DFT results

Within r2SCAN+rVV10, the band of the symmetric Si-O stretch of O bonded to C and Si (mixed with the skeletal bend at Si bonded to C and three O; one mode per cell) at the reacting site after the step O-H* + Si(nPr)(OMe)3 → O-Si(nPr)(OMe)2* + MeOH on (101)-oriented alpha-cristobalite SiO2 with 4.9 Q3 Si-OH surface sites per nm² (1.6 nm² cell) (remark: not checked against measurements; the product may have lower forms) is found to have an IR intensity per cell with the field normal to the surface of 22 km/mol.